{"formula": "porous organosilicate glass (SiCOH) with two methyl groups to three Si (modelled as Si27C18O45H54)", "case": "reaction Si-CH3 + H2S → Si-SH + CH4 of one molecule with one Si-CH3 bond, at one 1.84 Å bond picked as typical, with the attacked Si bonded to O at 1.62, O at 1.62, O at 1.64 and C at 1.84 Å, and the leaving C to H at 1.09, H at 1.09, H at 1.10 and Si at 1.84 Å at angles of 111°, 111° and 111° to the bond, at the transition state", "xc": "r2SCAN+rVV10", "remark": "the glass is a bond-switching model", "net atomic charge on the attacked Si (Bader) [e]": 3.14, "net atomic charge of the leaving C from Bader analysis [e]": -0.53, "Bader charge on the S atom of the molecule [e]": -0.47, "AIM charge on the hydrogen atom being transferred [e]": 0.13}
{"formula": "amorphous mixed oxide of indium, gallium and zinc in the atomic proportions 1:4:1", "case": "Ga atom (bonded to 4 O; 3.33 Å from the defect) at interstitial H (charge -1; as a hydroxyl; nearest metals Ga at 2.4 Å, Ga at 2.5 Å, In at 2.5 Å, Ga at 3.3 Å and Ga at 3.5 Å)", "xc": "r2SCAN meta-GGA", "remark": "not checked against measurements; a learned potential made the glass; the structure isn't a minimum in HSE06; metals trap two of the electrons, and in HSE06 such forms are almost never as stable as charge +1; includes a lasting rearrangement of the glass; without the cell's charged background, about 0.2 eV higher per unit of positive charge; with the core hole its sign may differ", "initial-state Ga 1s core-level shift (CLS) from the mean Ga binding energy in the defect-free film [eV]": 0.17, "initial-state Ga 1s core-level binding energy shift relative to the same atom in the defect-free structure [eV]": -0.05}
{"formula": "amorphous In-Ga-Zn oxide (In:Ga:Zn = 2:2:1)", "case": "O atom (of a hydroxyl; neighbours Ga at 2.08 Å (which has 5 O), In at 2.23 Å (6 O), In at 2.33 Å (5 O); H at 0.973 Å; 0.97 Å from the defect) at interstitial H (charge +1; as a hydroxyl; nearest metals Ga at 2.5 Å, In at 2.7 Å, Ga at 2.8 Å, Zn at 2.8 Å and In at 2.9 Å), 1 eV broadening, energy scale calibrated to ZnO's measured peak", "xc": "r2SCAN with a full core hole", "remark": "not checked against measurements; a learned potential made the glass", "O K-edge XANES peak height (absolute cross section, peak 1 of 3) [Mb]": 1.56, "O K-edge XAS peak cross-section (peak 2 of 3) [Mb]": 0.82, "σ_peak (O K-edge XAS, peak 3 of 3) [Mb]": 0.88}
{"formula": "the reaction Al(CH3CH(CH2)CH3)* + H* → Al* + CH3CH(CH3)CH3* on Al-terminated D023-ZrAl3(110)", "xc": "r2SCAN+rVV10//rev-vdW-DF2", "remark": "this method puts whole depositions too far uphill", "surface reaction energy ΔE, each adsorbate in its own cell [eV]": -0.13}
{"formula": "indium gallium oxide (amorphous, 2 In per 1 Ga)", "case": "O atom (bonded to 2 In and 1 Ga; 1.50 Å from the defect) at interstitial H (charge -1; as a hydroxyl; nearest metals Ga at 2.4 Å, In at 2.5 Å, In at 2.7 Å, In at 2.7 Å and In at 2.8 Å)", "xc": "r2SCAN meta-GGA", "remark": "such values missed their lab check; a learned potential made the glass; metals trap two of the electrons, and in HSE06 such forms are almost never as stable as charge +1", "¹⁷O quadrupolar coupling constant C_Q [MHz]": 3.48, "ηQ": 0.28}
{"formula": "the gas-phase protolysis V(N(CH3)2)4 + N2H4 → V(N(CH3)2)3(NH2NH) + HN(CH3)2", "xc": "PW6B95-D3(BJ)//ωB97X-D3(BJ)", "remark": "the same calculation in ωB97M-V missed its lab check on transition metals' reaction enthalpies", "ΔH_rxn at 298 K [kJ/mol]": 1.4}
{"formula": "clean cobalt (0001) surface", "case": "ordered monolayer of the phosphonic acid C12H11O3P (R-PO(OH)2 → RPO3H* + ½ H2, R = biphenyl-4-yl), 4.76 molecules per nm², 2 per cell", "xc": "optB88-vdW on rev-vdW-DF2 geometries", "remark": "this kind of calculation missed its lab check; such changes were mostly too negative; noisy by about 0.05 eV", "WF shift vs. uncoated substrate [eV]": -2.55}
{"formula": "clean GaN(10-10)", "case": "surface Ga atom (bonded to 3 N, and to C of the adsorbate; 0.2 Å above the adsorbate-free surface's top heavy atom) beside reacted AlMe2Cl (split into CH3AlCl (on Ga and N) and CH3 (on Ga)), coverage 1.01 per nm²", "xc": "r2SCAN+rVV10", "remark": "other products may be lower", "length of the shortest gallium–nitrogen bond [Å]": 1.99, "longest Ga–N bond length [Å]": 2.02, "d(Ga–C_ads) [Å]": 1.97}
{"formula": "Al2O3 (amorphous, 7.2 surface OH per nm²)", "case": "C atom (bonded to 3 H and C; 5.2 Å above the adsorbate-free surface's top heavy atom; one of 3 alike) of intact adsorbed Hf(NEtMe)4, coverage 0.45 per nm²", "xc": "r2SCAN+rVV10", "remark": "one small patch, and a learned potential made the glass; the surface is metastable, as it has a lower form; at best metastable, as a reacted form is lower", "length of the C–H bond [Å]": 1.09, "bond length d(C-C) [Å]": 1.53}
{"formula": "gaseous Mn(CO)2(NCMe)", "case": "name: (acetonitrile)dicarbonylmanganese", "xc": "ωB97M-V//ωB97X-D3(BJ)", "remark": "not checked against measurements; spin-contaminated", "IE_ad (rearranged cation structure) [eV]": 5.25}
{"formula": "wet-etch step in which aqueous NH2O⁻ cleaves the SiC or SiCO model cluster Si(OH)F2-CH2SiH3 at the Si-C bond", "case": "3 further explicit waters, etchant at 1 mol/L, associative path", "xc": "r2SCAN-D4/SMD//B3LYP-D4", "remark": "this method missed its lab check", "ΔG‡ at 25 °C (maximum rise in G from the reactants or any prior on- or off-path minimum) [kJ/mol]": 105.0, "decadic logarithm of the Eyring–Polanyi rate per bond in s⁻¹ at 25 °C with etchant at 1 mol dm⁻³": -5.6}
{"formula": "ZnSe (zinc(II) selenide)", "case": "N replacing Se (N_Se), charge -1, no free-carrier scattering, 1e20 defects/cm³", "xc": "r2SCAN + T-matrix and Boltzmann transport", "remark": "this method missed its lab check on dopants that give free carriers; the defect's scattering is probably a little low", "lattice thermal conductivity κL at room temperature including only the force-constant perturbation of the defect [W m-1 K-1]": 15.0}
{"formula": "silver adatom on osmium (0001)", "xc": "r2SCAN+rVV10", "d(ad–Os), shortest, most stable site [Å]": 2.75, "vertical adatom height in the most favourable adsorption site, referenced to the clean surface's outermost atom [Å]": 2.24, "Bader charge at the most stable site [e]": 0.13, "absolute Hirshfeld spin moment of the adatom at its most stable site [Bohr magnetons]": 0.00, "energy cost of moving from the fcc to the hcp hollow [eV]": 0.002}
{"formula": "SiO2(101) (α-cristobalite, 4.9 single silanols/nm²)", "case": "band of the symmetric N-C stretch of CH3 bonded to N (3 modes per cell) at the reacting site after the step O-SiMe3* + Sn(NMe2)4 → O-Sn(NMe2)3* + SiMe3(NMe2) (earlier: SiMe3(NMe2) binds at O-H and loses NMe2 as HNMe2), 1.6 nm² cell", "xc": "rev-vdW-DF2", "remark": "not checked against measurements; the product may have lower forms", "IR band intensity per simulation cell (electric field along the surface normal) [km/mol]": 42}
{"formula": "HCOOH* → COOH* + H* on Ru(10-15) with 1.2 2,4-dimethylpentadienyl ligands per nm² preadsorbed", "case": "1.69 nm² cell, dmpd: 2,4-dimethylpentadienyl", "xc": "harmonic transition-state theory on RPBE//rev-vdW-DF2", "log₁₀ of the forward rate constant kf (s⁻¹) at 200 °C": 11.5, "log₁₀ of the forward rate constant kf (s⁻¹) at 300 °C": 11.8, "log₁₀ of the forward rate constant kf (s⁻¹) at 400 °C": 12.1, "log₁₀(k_−1/s⁻¹), reverse step, per site with θ = 1 for each reacting adsorbate, T = 300 °C": 5.2}
{"formula": "Si4O5N2-covered Si(001)", "case": "O atom (bonded to 2 Si at 1.64 Å with an angle of 166°; 2.2 Å from the defect's centre; 0.4 Å into the amorphous Si4O5N2 from the interface) at an N vacancy (charge 0; spin moment 1 μB; 0.4 Å into the amorphous Si4O5N2 from the interface) in a stack", "xc": "PBEsol ΔSCF on HSE06 geometries", "remark": "atoms' shifts narrowly missed their lab check; one small model of the interface", "O 1s ΔBE (initial-state part, ref. mean BE inside a-Si4O5N2 without the defect) [eV]": 0.24, "total minus initial-state O 1s BE shift, both measured from the mean line inside the amorphous Si4O5N2 with the defect absent [eV]": -0.91}
{"formula": "clean rutile SnO2(110)", "case": "C atom (in CHO2; bonded to H and 2 O) of reacted HCOOH (split into CHO2 (on Sn) and H (on O)), coverage 0.78 per nm²", "xc": "PBEsol ΔSCF on r2SCAN+rVV10 geometries", "remark": "its lab check passed, but had no case like this; other products may be lower; less sure, as electrons probably drifted into a level that the hole pulls down", "C 1s binding energy (referenced to the vacuum level of the adsorbate-free surface, calibrated to one measured line) [eV]": 294.92}
{"formula": "clean platinum (111) surface", "case": "ordered monolayer of the phosphonic acid C10H6F17O3P (R-PO(OH)2 → RPO3H* + ½ H2, R = 1H,1H,2H,2H-perfluorodecyl), 2.5 molecules per nm², 1 per cell", "xc": "optB88-vdW on rev-vdW-DF2 geometries", "remark": "this kind of calculation missed its lab check; such changes were mostly too negative; noisy by about 0.05 eV", "WF shift vs. uncoated substrate [eV]": -0.11}
{"formula": "gas-phase reaction Sn(CH3)2(NH2)2 + NH3 → Sn(CH3)(NH2)3 + CH4", "xc": "ωB97X-D3(BJ)", "298 K reaction entropy at 1 bar [J/(mol K)]": -9.7, "ΔZPE_rxn [kJ/mol]": 0.0}
{"formula": "Si (silicon)", "case": "Re on a lattice site (Re_Si)", "xc": "r2SCAN with HSE06 band edges", "remark": "unreliable, as a larger cell changes the relaxation energy greatly", "relaxation energy E_rel (electron capture, initial charge 0) [eV]": 0.14}
{"formula": "Ge dangling bond back-bonded to three Ge atoms near the SiO2/Ge(001) interface", "case": "1.1 Å into the Ge from interface 2, total charge 0, reaction: Ge• + HF → Ge-F + H", "xc": "r2SCAN + harmonic transition-state theory", "remark": "one path at one site in one model; a route with other bond changes is lower; only H's modes are counted; no tunnelling; not checked against measurements", "forward H/D kinetic isotope effect at 125 °C": 7.6, "forward H/D kinetic isotope effect at 400 °C": 3.2, "KIE (kH/kD) of the reverse reaction at 125 °C": 1.4, "KIE (kH/kD) of the reverse reaction at 400 °C": 1.4}
{"formula": "reaction Ni(iPr-amd)2(g) + 5 Al(CH3CH(CH2)CH3)3(g) → NiAl3(s) + 2 Al(CH3CH(CH2)CH3)2(iPr-amd)(g) + 11 CH3C(CH2)CH3(g) + 11/2 H2(g)", "case": "iPr-amd: N,N'-diisopropylacetamidinate", "xc": "RPBE//rev-vdW-DF2", "remark": "this method missed its lab check, putting depositions too far uphill", "electronic energy change of the reaction, ΔE [eV]": -0.31, "reaction Gibbs energy at 200 °C with all gaseous species at partial pressures of 1 bar [eV]": -10.47, "reaction Gibbs energy at 300 °C with all gaseous species at partial pressures of 1 bar [eV]": -12.26, "reaction Gibbs energy at 400 °C with all gaseous species at partial pressures of 1 bar [eV]": -14.05}
{"formula": "ZnO (zinc(II) oxide)", "case": "Mg replacing Zn complexed with Li replacing Zn (Mg_Zn–Li_Zn), charge 0, spin 1/2, about Cs symmetry, nucleus: Mg with 4 O at 1.93 to 1.97 Å, part of the defect, 3.28 Å from the atom with the most spin", "xc": "r2SCAN on HSE06 geometries", "²⁵Mg quadrupolar coupling constant CQ [MHz]": -3.43, "Voronoi spin population of the atom [electrons]": 0.000}
{"formula": "NaCl (table salt)", "sg": "Fm-3m, #225", "case": "in tension along [111], other stresses relaxed", "xc": "r2SCAN meta-GGA", "d(Na–Cl) of the most stretched bond at tensile strain ε = 12.5% [Å]": 2.874, "d(Na–Cl) of the most stretched bond at tensile strain ε = 15% [Å]": 2.895, "d(Na–Cl) of the most stretched bond at tensile strain ε = 17.5% [Å]": 2.917, "d(Na–Cl) of the most stretched bond at tensile strain ε = 20% [Å]": 2.940}